Simulation summary

vdW-DF3-opt2 gives the (100) facet of LaSc2Rh9 in C2/m (4.2 Å film) (remark: doubtful: it includes the strain energy of another functional's geometry) a surface energy per unit area of 2.1 J/m².